LAK ΔSCF on r2SCAN geometries run on amorphous GaZnO_x (Ga/Zn = 5/1), Ga atom (with a share of the trapped electrons; neighbours O at 1.90, 1.91 and 2.09 Å; nearest metal Ga at 2.54 Å; 1.79 Å from the defect) at an O vacancy holding one H (charge -1; as H on metal; the missing O was bonded to 2 Ga and 1 Zn; nearest metals Ga at 1.2 Å, Ga at 1.8 Å, Zn at 2.5 Å, Ga at 3.3 Å and Ga at 3.3 Å) (remark: not checked against measurements; a learned potential made the glass; metals trap two of the electrons, and in HSE06 such forms are almost never as stable as charge +1; without the cell's charged background, about 0.2 eV higher per unit of positive charge) finished: gallium 2p core-level binding energy minus its mean value in the film without defects = -0.93 eV
B2GP-PLYP-D3(BJ)//ωB97X-D3(BJ) run on gas-phase reaction e + CF3I → CF2I + F⁺ + 2e (remark: this method's mean absolute error is over its lab check's limit) finished: thermochemical onset at 0 K = 22.38 eV
PBEsol on HSE06 geometries run on diamond cubic Si (space group Fd-3m), interstitial As, charge 0, spin 1/2, about Cs symmetry, nucleus: Si with 4 Si at 2.36 Å, 5.29 Å from the atom with the most spin, mean of 2 alike finished: site spin magnetisation (Voronoi-cell integration) = 0.009 electrons
r2SCAN+rVV10 on rescaled rev-vdW-DF2 geometries run on substitutional I at the Zr site 4.3 Å below the Si-terminated ZrSi2(021) surface, axes c < a < b, I relaxes off the site (remark: the same calculation in rev-vdW-DF2 missed its lab check on pure metals; reference state: a host atom moved far off its site) finished: segregation energy relative to the equivalent site 4.6 Å below the surface (negative if this site is favored) = 0.81 eV
HSE06 run on polar orthorhombic (Pca2_1) ZrO2, Y on 6.25% of cation sites, Sc on 6.25% of cation sites, compensating O vacancies on 3.12% of O sites, stress-free, one quasi-random Zr28Y2Sc2O62 cell (remark: not checked against measurements; a more distorted form of the stress-free polar phase is lower) finished: unit-cell dimension a = 5.261 Å, lattice constant b = 5.072 Å, cell length c = 5.119 Å
rev-vdW-DF2 on r2SCAN+rVV10 geometries run on B/P co-doped amorphous silica (3 B and 2 P per 14 Si, Si28B6P4O75 supercell), reaction B-O + HF → B-F + H-O of one molecule with one B-O bond, at one 1.36 Å bond picked for a low transition state, with the attacked B bonded to 3 O, and the leaving O to 1 B and 1 Si at an angle of 139° to the bond (remark: barely checked against measurements; the glass is a bond-switching model; probably about 0.2 eV too low, to judge by coupled cluster on molecules; the attacked bond doesn't fully break) finished: barrier height ΔE‡ relative to the infinitely separated molecule and glass = 0.60 eV, activation energy relative to the molecule's lowest-energy state next to the bond = 0.95 eV
PBE0-D3(BJ)//ωB97X-D3(BJ) run on bimolecular gas-phase abstraction step CH3 + WCl5 → CH3Cl + WCl4 (remark: the same calculation in ωB97M-V missed its lab check on activation energies; strong spin-orbit coupling is left out) finished: transition-state enthalpy relative to the separated reactants at 298 K for the triplet pathway = -3.7 kJ/mol
r²SCAN run on low-density non-crystalline InGaZnO4 (mass density 5.53 g/cm³), In atom (bonded to 4 O; to 5 O without the defect; 2.98 Å from the defect) at an O vacancy (charge +2; the missing O was bonded to 3 In; nearest metals In at 2.3 Å, In at 2.4 Å, In at 3.0 Å, Ga at 3.5 Å and In at 3.6 Å) (remark: not checked against measurements; a learned potential made the glass; includes a lasting rearrangement of the glass; without the cell's charged background, about 0.2 eV higher per unit of positive charge; with the core hole its sign may differ) finished: initial-state In 1s binding energy relative to the average for indium in the defect-free film = 0.69 eV, change in the atom's initial-state In 1s binding energy on introducing the defect = 0.51 eV
HSE06 ΔSCF on r2SCAN geometries run on amorphous 1:3:2 indium-gallium-zinc oxide, defect-free, quenched sample 7 (remark: such values missed their lab check; a learned potential made the glass) finished: shift in the average binding-energy separation (O 1s minus In 3d) with respect to crystalline In2O3 = 0.21 eV, offset of the mean oxygen 1s minus gallium 2p binding-energy difference from the crystalline beta-Ga2O3 value = -0.15 eV, shift in the average binding-energy separation (O 1s minus Zn 2p) with respect to crystalline ZnO = -0.13 eV
r2SCAN ΔSCF on r2SCAN+rVV10 geometries run on bare Ru(0001) surface, surface Ru atom (bonded to H and 9 Ru, and to Si of the adsorbate; 0.1 Å above the adsorbate-free surface's top heavy atom; one of 3 alike) beside reacted SiH3(NiPr2) (split into C6H14NSi (on Ru) and 3 × H (on Ru)), coverage 0.99 per nm² (remark: its lab check passed, but had no case like this; other products may be lower) finished: ruthenium 3d5/2 electron binding energy below the Fermi level after calibration against a single experimental peak = 279.63 eV, binding energy offset of the ruthenium 3d5/2 photoemission peak from the substrate's own peak = -0.37 eV, Ru 3d5/2 CLS in the initial-state approximation, relative to the substrate peak = -0.39 eV, final-state component of the Ru 3d5/2 CLS (referenced to the substrate line) = 0.02 eV
rev-vdW-DF2//r2SCAN+rVV10 run on amorphous SiO2 film surface with an areal OH density of 4.1/nm², inhibitor layer of hexanethiol (bound by HexSH + OH* → C6H13S* + H2O), 1.45 nm² cell (remark: r2SCAN+rVV10 missed its lab check on layers' densities and losses; one patch of a glass that a learned potential made; the full layer is unfavourable at 200 °C and 100 Pa; the slab has a lower form; this layer may not form) finished: differential reaction energy per molecule between coverages of 2.8 and 3.4 nm⁻² = 0.33 eV, differential reaction energy per molecule between coverages of 3.4 and 4.1 nm⁻² = 0.94 eV
detailed balance with unit sticking on r2SCAN+rVV10//rev-vdW-DF2 run on PH3 adsorbed on Ir(111) (remark: the same calculation in rev-vdW-DF2 missed its lab check on binding energies; some starts fell apart, so it may be short-lived) finished: base-10 logarithm of the desorption rate constant in s⁻¹ at 200 °C = -6.7, base-10 logarithm of the desorption rate constant in s⁻¹ at 300 °C = -2.9, base-10 logarithm of the desorption rate constant in s⁻¹ at 400 °C = -0.2
r2SCAN on HSE06 geometries run on beta-Si3N4, pair made of phosphorus at the silicon position and a vacant nitrogen site, charge -3, spin 1/2, on the N site with 3 Si at a mean 1.74 Å, about Cs symmetry, nucleus: Si with 3 N at 1.75 to 1.77 Å and 1 P at 2.16 Å, 2.16 Å from the atom with the most spin, mean of 2 alike (remark: its atoms moved far from the named sites; the isotropic part lacks core polarization) finished: Fermi-contact hyperfine coupling a for silicon-29 = 1.95 MHz, ²⁹Si dipolar hyperfine coupling T (A∥ = a_iso + 2T) = -4.37 MHz
rev-vdW-DF2 on r2SCAN+rVV10 geometries run on lone gold adatom on suspended monolayer 1H-MoS2 with one oxygen dopant replacing an S atom of the upper face (remark: not checked against measurements) finished: permeation barrier through the sheet from the upper side, relative to the adsorption site where the atom lands = 5.83 eV, through-layer migration barrier for an atom landing on the lower face, relative to its landing site = 5.88 eV
r²SCAN run on amorphous InGaO_x (In/Ga = 1/2), Ga atom (bonded to 4 O; 3.42 Å from the defect) at an O vacancy holding one H (charge -1; as H on metal; the missing O was bonded to 2 In and 1 Ga; nearest metals Ga at 1.5 Å, In at 2.0 Å, In at 2.4 Å, Ga at 3.0 Å and Ga at 3.4 Å) (remark: not checked against measurements; a learned potential made the glass; metals trap two of the electrons, and in HSE06 such forms are almost never as stable as charge +1; without the cell's charged background, about 0.2 eV higher per unit of positive charge; with the core hole its sign may differ) finished: initial-state Ga 1s binding energy relative to the average for gallium in the defect-free film = 0.20 eV, change in the atom's initial-state Ga 1s binding energy on introducing the defect = -0.06 eV
PBEsol run on NiSi (space group Pmmn), r2SCAN structure, axes a < b < c finished: ρ₀λ product along a (constant mean free path approximation) = 14.0 ×10⁻¹⁶ Ω m², product of bulk resistivity and electron mean free path for current along b, with constant mean free path = 15.5 ×10⁻¹⁶ Ω m², (ρ₀λ)_c, constant mean free path = 10.7 ×10⁻¹⁶ Ω m², ρλ (constant λ, from direction-averaged σ) = 13.0 ×10⁻¹⁶ Ω m²
r2SCAN+rVV10 run on a free-standing (101) film of 8 cation layers cut from polar orthorhombic (Pca21) Hf0.5Zr0.5O2, polar axis c, Hf and Zr in alternate planes, with 2 × (O replaced by 2 F) on each face per 37 Å² cell (remark: not checked against measurements; it may have no barrier to the lower form; only metastable) finished: effective co-ordination number of cation layer 1, counting inwards from the face with positive bound polarisation charge = 5.9, effective co-ordination number of cation layer 2, counting inwards from the face with positive bound polarisation charge = 7.1, effective co-ordination number of cation layer 3, counting inwards from the face with positive bound polarisation charge = 6.7, effective co-ordination number of cation layer 4, counting inwards from the face with positive bound polarisation charge = 6.4, effective co-ordination number of cation layer 5, counting inwards from the face with positive bound polarisation charge = 6.4, effective co-ordination number of cation layer 6, counting inwards from the face with positive bound polarisation charge = 6.2
HSE06 run on wurtzite BeO (space group P63mc), Sb on Be's site, charge +1 finished: d_Sb–O (3 nearest O) = 1.99 Å, stretching force constant between antimony and each of its 3 nearest oxygen atoms = 16.9 eV/Å², Sb–O distance (4th nearest O atom) = 2.16 Å, bond-stretching force constant k between Sb and its 4th closest O atom = 5.5 eV/Å²
LDA run on RP-phase Sr3Ti2O7 with 1 Zr_Ti per 2 f.u., stress-free, space group C2, the ideal Ruddlesden-Popper cell's axes a ≤ b (remark: not checked against measurements; the cell is polar, so this may be a frozen ferroelectric's response; its symmetry isn't settled; includes local shifts around the defects) finished: formal-charge ionic polarization = 1.7 μC cm⁻²
PBEsol run on a single Os adatom on Os(0001) (remark: the same calculation in r2SCAN+rVV10 missed its lab check on barriers) finished: activation energy for adatom hopping along the easiest direction = 0.801 eV
LC-ωPBE-D3(BJ)/SMD//B3LYP-D4 run on conversion of H2O and GaCl2(SbH2)(H2O) to GaCl2(OH)(H2O) and SbH3 in an aqueous medium, undissociated molecules at 1 mol/L in pure water, no explicit solvent (remark: checked against only a few measurements) finished: ΔG at 25 °C = 6.6 kJ/mol
transition-state theory on r2SCAN+rVV10 run on SiBCN glass (H atomic fraction 8%, model stoichiometry Si28B24N54C8H10), one H2O molecule, at one cell's bottleneck, centred 1.7 Å from the nearest atom of the undisturbed glass, closest contact O to B 1.63 Å (remark: not checked against measurements; the glass is a bond-switching model; may hold only below about 10^-3 Pa; for the intact gas, which may also react with the glass; the gas only turns or shifts at the saddle; uncertain by an order of magnitude or more; a real film may be far more permeable) finished: common logarithm of that cell's permeation coefficient in mol/(m s Pa) for a dilute gas at 25 °C = -20.5
LDA run on RP-phase Sr3Ti2O7 with 2 Ca_Sr per 2 f.u., lowest arrangement found, stress-free, space group Cc, the ideal Ruddlesden-Popper cell's axes a ≤ b (remark: not checked against measurements; includes local shifts around the defects) finished: average Ti polar off-centering along a = 0.037 Å, mean polar off-centring of titanium along the b axis = 0.037 Å, average Ti polar off-centering along c = 0.007 Å
HSE06 run on B-Ta2O5 (space group C2/c), Li on Ta's site (remark: this charge state isn't settled) finished: closest lithium–oxygen distance, charge state +2 = 1.86 Å, Li dopant offset from the lattice site at q = +2 = 0.62 Å, closest lithium–oxygen distance, charge state +1 = 1.82 Å, Li dopant offset from the lattice site at q = +1 = 0.69 Å, closest lithium–oxygen distance, charge state 0 = 1.81 Å, Li dopant offset from the lattice site at q = 0 = 0.69 Å
HSE06 run on β-Ga2O3, nickel at the gallium position, on the 4i site with 6 O neighbours at a mean 2.00 Å (remark: less sure for a partly filled d or f shell; the host's gap may be too narrow; this method missed its lab check) finished: charge-state transition level (+1/0) referenced to the VBM = 1.06 eV, charge-state transition level (+1/0) under the CBM = 3.16 eV, charge-state transition level (0/-1) referenced to the VBM = 1.77 eV, charge-state transition level (0/-1) under the CBM = 2.45 eV
optB88-vdW//rev-vdW-DF2 run on the reaction CHNH2* → CNH2* + H* on Si-terminated C49-TiSi2(021) (axes a < c < b) (remark: not checked against measurements) finished: surface reaction energy ΔE, each adsorbate in its own cell = 0.17 eV
HSE06 ΔSCF run on pseudomorphic In0.5Ga0.5P on GaAs(001), mean line of the regular Ga atoms inside the In0.5Ga0.5P in a stack (remark: one small model of the interface; the alloy is an ordered stand-in; includes this model's interface dipole) finished: Ga 2p chemical shift from the average binding energy in the bulk-like region of the GaAs = 0.17 eV
PBEsol run on 4H-SiC (space group P6_3mc), lithium hopping between interstitial positions, path: the lowest for long-range travel within one plane, charge +1 (remark: a rival form or path lies close; not checked against measurements) finished: minimum eigenvalue of ΔP_ij = P_ij(saddle) − ⟨P_ij(ground state)⟩, averaged over orientations, P being the elastic dipole tensor (positive for expansion) = -2.8 eV, intermediate principal component of the activation elastic dipole, saddle point minus orientation-averaged ground state (positive if it expands the crystal) = 4.3 eV, ΔP_max, largest principal elastic dipole of the transition state after subtracting the orientation-averaged ground-state dipole (positive for dilatation of the crystal) = 5.1 eV
r²SCAN run on wurtzite GaN (space group P6_3mc), pair made of oxygen at the nitrogen position and a hydrogen interstitial defect, charge 0 finished: average Bader charge of 2 Ga atoms 1.6 Å from the defect center = 1.63 e, average Bader charge of 2 Ga atoms 2.7 Å from the defect center = 1.67 e, average Bader charge of 4 N atoms 2.7 Å from the defect center = -1.60 e, net Bader charge of one gallium atom located 2.8 Å from the centre of the defect = 1.62 e, net Bader charge of one gallium atom located 2.9 Å from the centre of the defect = 1.64 e, net Bader charge of one nitrogen atom located 3.3 Å from the centre of the defect = -1.61 e
PBE0-D3(BJ) on r2SCAN+rVV10 geometries run on glassy Si2N2O, one N2 molecule, at one cell's bottleneck, in a ring of 5 Si, 4 N and 1 O atoms, centred 1.04 Å from the nearest atom of the undisturbed glass, closest contact N to O 2.19 Å (remark: not checked against measurements; a learned potential made the glass; for the intact gas, which may also react with the glass) finished: activation energy for permeation, from the gas phase to the top of the easiest path through the glass = 6.37 eV, energy barrier for diffusion along the easiest path through the glass (highest point minus lowest-energy site) = 6.14 eV
rev-vdW-DF2//r2SCAN+rVV10 run on amorphous Al2O3 film surface with an areal OH density of 7.2/nm², reaction APTES → C9H22NO3Si* + H* (by N-H scission; APTES = (3-aminopropyl)triethoxysilane), 1.11 nm² cell (remark: r2SCAN+rVV10 missed its lab check on barriers; crowded by its periodic images; one patch of a glass that a learned potential made; the slab has a lower form) finished: surface reaction barrier starting from the adsorbed state = 1.48 eV, ΔE‡ relative to the separated reactants = -0.60 eV
PBEsol + Landauer transport run on Σ9(221)[1-10] symmetric tilt GB in fcc Rh (remark: the same calculation in r2SCAN missed its lab check) finished: ASR (area-specific resistance) = 0.409 fΩ m², average probability of electron reflection = 47.9 %, Landauer G/A = 1.171 ×10¹⁵ S/m²